DFT results

r2SCAN+rVV10 gives LiH6AsO6 (space group P3) a ΔEf of -1.30 eV/atom.

r2SCAN meta-GGA gives alpha-MnTe (space group P63/mmc) a ΔEf of -0.56 eV/atom. Experiment gives it a formation enthalpy of -0.577 eV/atom (298 K, calorimetry).

r2SCAN meta-GGA predicts that Ti2MnFeCo4 (space group R3m, No. 160) has a ΔEf of -0.25 eV/atom.

DFT (PBE) predicts that URhSb (space group F-43m, No. 216) has a ΔEf of -0.50 eV/atom.

r2SCAN meta-GGA predicts that Li7B2N4(N3) (space group Cm, No. 8) has a ΔEf of -0.71 eV/atom.

r2SCAN meta-GGA gives Gd4Ga2O (space group I4/mmm) a ΔEf of -1.22 eV/atom.

r2SCAN meta-GGA predicts that U2NSe2 (space group Pmmn) has a ΔEf of -1.71 eV/atom.

r2SCAN meta-GGA predicts that NaB2AsO6 (space group C2/c, No. 15) has a ΔEf of -1.96 eV/atom.

HSEsol gives BaLuCuSe3 (space group Cmcm, No. 63) a ΔEf of -1.81 eV/atom.

r2SCAN meta-GGA gives BaGaAl (space group P-6m2, No. 187) a ΔEf of -0.44 eV/atom.

r2SCAN+rVV10 gives PrMgSb2Te6 (space group R3, No. 146) a ΔEf of -0.55 eV/atom.

r2SCAN meta-GGA gives Cr2GaN (space group P63/mmc) a ΔEf of -0.46 eV/atom.